Simulation summary

rev-vdW-DF2 predicts that 1T-PtSe2 (P-3m1) has an elastic stiffness constant C44 of 36.41 GPa.